Calculated properties

(110)-oriented AgGa3 surface [Pm-3m]; r²SCAN; surface energy σ 0.4 J m⁻²
CaZr2N3 [P-3m1]; GGA-PBEsol; compression modulus 202 GPa
MgGe2Te2 [P-3m1]; r2SCAN+rVV10; atomic volume 28 Å3/atom
ZnSi4C3N2 [Cmc2_1]; r²SCAN; atomic volume 10 Å3/atom